Cd₄SeTe₃ (Pc), neutral cadmium antisite on the tellurium site (Cd_Te) (site 3 of 3), 32 atoms per supercell
functional: HSE06 hybrid DFT
computed largest gap near E_F: 0.473 eV
computed energy gap between occupied and unoccupied states: 0.000 eV

Mg₈LaZn₄ (I4/mmm)
functional: HSE06 hybrid DFT
remark: doubtful
density of electronic states g(E) within roughly 0.4 eV on either side of the Fermi level: 0.273 states/eV per atom